Simulation summary

* La2Zn6Ge3 in No. 189, Ga substituting for Zn (7-fold site), site fraction 1/18: HSE06 near-Fermi-level density of states (DOS, window half-width ≈ 0.4 eV) 0.176 states/eV per atom
* Y8PSe4S3 in No. 166, neutral C interstitial, 32-atom simulation cell: HSEsol near-Fermi-level density of states (DOS, window half-width ≈ 0.4 eV) 0.303 states/eV per atom
* AlB2-type vanadium diboride in No. 191, Co substituting for vanadium, Co doping level: 25%: WC near-Fermi-level density of states (DOS, window half-width ≈ 0.4 eV) 0.477 states/eV per atom
* InCu3Au4Sn4 in C2/m: r2SCAN near-Fermi-level density of states (DOS, window half-width ≈ 0.4 eV) 0.328 states/eV per atom